Calculated properties

Calculations on triclinic BiTeSe4 in No. 2 with LDA yield a volume of 26 Å³ per atom.

Calculations on a (100)-oriented tetragonal Cu7Ag surface in No. 139 (3.7 Å thick layer) with HSE06 yield a calculated energy gap of 0.0 eV.

Calculations on tetragonal Mn4TaHf3 in No. 123 with PBEsol yield an elastic stiffness constant C13 of 98.34 GPa, an elastic stiffness constant C33 of 327.6 GPa, an elastic stiffness constant C44 of 65.15 GPa, a largest local spin magnetic moment μ_spin of 0.620 μB, a Poisson's ratio ν_H in the Hill approximation of 0.303 and a longitudinal sound velocity v_l (polycrystalline) of 4.689 km s⁻¹.

With PET-MAD-S 1.6 (machine-learned potential), we obtain for monoclinic GaTi3C in No. 12 a volume of 14 Å³ per atom.